Simulation summary

Calculations on In-substituted AlN in the layered hexagonal phase, kept flat, with In at 33.3% cation-site occupancy (clamped to the wurtzite phase's (0001) plane at -2% biaxial strain, one quasi-random Al32In16N48 cell) with r2SCAN (remark: not checked against measurements) yield a relative energy with respect to the wurtzite film of 640.7 meV per formula unit.
With LDA, we obtain for La-substituted GaN in the layered hexagonal phase, kept flat, with La at 8.33% cation-site occupancy (clamped to the wurtzite phase's (0001) plane at +1% biaxial strain, one quasi-random Ga44La4N48 cell) (remark: not checked against measurements) a relative energy with respect to the wurtzite film of 467.5 meV per formula unit.
Calculations on Gd-substituted GaN in the layered hexagonal phase, kept flat, with Gd at 8.33% cation-site occupancy (clamped to the wurtzite phase's (0001) plane at -1% biaxial strain, one quasi-random Ga44Gd4N48 cell) with r2SCAN (remark: not checked against measurements) yield a relative energy with respect to the wurtzite film of 542.1 meV per formula unit.
Calculations on Gd-substituted AlN in the layered hexagonal phase, kept flat, with Gd at 33.3% cation-site occupancy (clamped to the wurtzite phase's (0001) plane at -1% biaxial strain, one quasi-random Al32Gd16N48 cell) with PBEsol (remark: not checked against measurements) yield a relative energy with respect to the wurtzite film of 394.8 meV per formula unit.
With LDA, we obtain for layered hexagonal (held flat) Al0.75Sc0.25N with B on 8.33% of the cation sites (clamped to the wurtzite phase's (0001) plane at -2% biaxial strain, one quasi-random Al32Sc12B4N48 cell) (remark: not checked against measurements) a relative energy with respect to the wurtzite film of 262.5 meV per formula unit.
With PBEsol, we obtain for Lu-substituted AlN in the layered hexagonal phase, kept flat, with Lu at 8.33% cation-site occupancy (clamped to the wurtzite phase's (0001) plane at -3% biaxial strain, one quasi-random Al44Lu4N48 cell) (remark: not checked against measurements) a relative energy with respect to the wurtzite film of 618.7 meV per formula unit.
With r²SCAN+rVV10, we obtain for Mg-substituted ZnO in the layered hexagonal phase, kept flat, with Mg at 33.3% cation-site occupancy (clamped to the wurtzite phase's (0001) plane at -3% biaxial strain, one quasi-random Zn32Mg16O48 cell) (remark: not checked against measurements) a relative energy with respect to the wurtzite film of 361.4 meV per formula unit.
Calculations on layered hexagonal (held flat) AlN with Mg on 16.7% of the cation sites and Ta on 8.33% of the cation sites (clamped to the wurtzite phase's (0001) plane at -1% biaxial strain, one quasi-random Al36Mg8Ta4N48 cell) with r2SCAN (remark: not checked against measurements) yield a relative energy with respect to the wurtzite film of 399.7 meV per formula unit.
With HSE06 on r²SCAN+rVV10 geometries, we obtain for In-substituted AlN in the layered hexagonal phase, kept flat, with In at 8.33% cation-site occupancy (clamped to the wurtzite phase's (0001) plane at +3% biaxial strain, one quasi-random Al44In4N48 cell) (remark: not checked against measurements) a relative energy with respect to the wurtzite film of 257.9 meV per formula unit.
Calculations on layered hexagonal (held flat) GaN with In on 33.3% of the cation sites (clamped to the wurtzite phase's (0001) plane at -2% biaxial strain, one quasi-random Ga32In16N48 cell) with r2SCAN (remark: not checked against measurements) yield a relative energy with respect to the wurtzite film of 586.4 meV per formula unit.
With PBEsol, we obtain for Y-substituted Al0.67Sc0.33N in the layered hexagonal phase, kept flat, with Y at 8.33% cation-site occupancy (clamped to the wurtzite phase's (0001) plane at +1% biaxial strain, one quasi-random Al28Sc16Y4N48 cell) (remark: not checked against measurements) a relative energy with respect to the wurtzite film of 126.3 meV per formula unit.
Calculations on Lu-substituted AlN in the layered hexagonal phase, kept flat, with Lu at 33.3% cation-site occupancy (clamped to the wurtzite phase's (0001) plane at -1% biaxial strain, one quasi-random Al32Lu16N48 cell) with r2SCAN (remark: not checked against measurements) yield a relative energy with respect to the wurtzite film of 389.5 meV per formula unit.
Calculations on Sc-substituted AlN in the layered hexagonal phase, kept flat, with Sc at 16.7% cation-site occupancy (clamped to the wurtzite phase's (0001) plane at +1% biaxial strain, one quasi-random Al40Sc8N48 cell) with PBEsol (remark: not checked against measurements) yield a relative energy with respect to the wurtzite film of 219.9 meV per formula unit.
Calculations on layered hexagonal (held flat) GaN with Sc on 16.7% of the cation sites (clamped to the wurtzite phase's (0001) plane at -3% biaxial strain, one quasi-random Ga40Sc8N48 cell) with LDA (remark: not checked against measurements) yield a relative energy with respect to the wurtzite film of 601.5 meV per formula unit.
Calculations on Lu-substituted GaN in the layered hexagonal phase, kept flat, with Lu at 16.7% cation-site occupancy (clamped to the wurtzite phase's (0001) plane at +3% biaxial strain, one quasi-random Ga40Lu8N48 cell) with LDA (remark: not checked against measurements) yield a relative energy with respect to the wurtzite film of 307.3 meV per formula unit.
With r2SCAN, we obtain for La-substituted Al0.67Sc0.33N in the layered hexagonal phase, kept flat, with La at 16.7% cation-site occupancy (clamped to the wurtzite phase's (0001) plane at +2% biaxial strain, one quasi-random Al24Sc16La8N48 cell) (remark: not checked against measurements) a relative energy with respect to the wurtzite film of 182.8 meV per formula unit.
With r2SCAN, we obtain for layered hexagonal (held flat) GaN with Sc on 41.7% of the cation sites (clamped to the wurtzite phase's (0001) plane at +2% biaxial strain, one quasi-random Ga28Sc20N48 cell) (remark: not checked against measurements) a relative energy with respect to the wurtzite film of 167.8 meV per formula unit.
With r2SCAN, we obtain for B-substituted AlN in the layered hexagonal phase, kept flat, with B at 16.7% cation-site occupancy (clamped to the wurtzite phase's (0001) plane at -1% biaxial strain, one quasi-random Al40B8N48 cell) (remark: not checked against measurements) a relative energy with respect to the wurtzite film of 394.1 meV per formula unit.
Calculations on layered h-ZnO (constrained to planar sheets) (clamped to the wurtzite phase's (0001) plane at +3% biaxial strain) with r2SCAN (remark: not checked against measurements) yield a relative energy with respect to the wurtzite film of 114.9 meV per formula unit.
Calculations on AlN:Zn,Si (8.33 and 8.33 cat%, respectively), layered hexagonal structure with the layers fixed flat (clamped to the wurtzite phase's (0001) plane at +1% biaxial strain, one quasi-random Al40Zn4Si4N48 cell) with r2SCAN (remark: not checked against measurements) yield a relative energy with respect to the wurtzite film of 389.4 meV per formula unit.
Calculations on Y-substituted AlN in the layered hexagonal phase, kept flat, with Y at 16.7% cation-site occupancy (clamped to the wurtzite phase's (0001) plane at 0% biaxial strain, one quasi-random Al40Y8N48 cell) with HSE06 on r²SCAN+rVV10 geometries (remark: not checked against measurements) yield a relative energy with respect to the wurtzite film of 390.8 meV per formula unit.
With HSE06 on r²SCAN+rVV10 geometries, we obtain for B-substituted GaN in the layered hexagonal phase, kept flat, with B at 16.7% cation-site occupancy (clamped to the wurtzite phase's (0001) plane at 0% biaxial strain, one quasi-random Ga40B8N48 cell) (remark: not checked against measurements) a relative energy with respect to the wurtzite film of 400.7 meV per formula unit.
With HSE06 on r²SCAN+rVV10 geometries, we obtain for La-substituted AlN in the layered hexagonal phase, kept flat, with La at 8.33% cation-site occupancy (clamped to the wurtzite phase's (0001) plane at 0% biaxial strain, one quasi-random Al44La4N48 cell) (remark: not checked against measurements) a relative energy with respect to the wurtzite film of 439.6 meV per formula unit.
Calculations on La-substituted Al0.75Sc0.25N in the layered hexagonal phase, kept flat, with La at 8.33% cation-site occupancy (clamped to the wurtzite phase's (0001) plane at +2% biaxial strain, one quasi-random Al32Sc12La4N48 cell) with HSE06 on r²SCAN+rVV10 geometries (remark: not checked against measurements) yield a relative energy with respect to the wurtzite film of 222.9 meV per formula unit.